Calculated properties

| crystal | symmetry | functional | remark | ω_max(Γ) [1/cm] |
|---|---|---|---|---|
| tetragonal ordered Cu2PBr0.5Cl0.5 | I-4, No. 82 | MACE-MPA-0 (machine-learned potential) | without LO-TO splitting | 284 |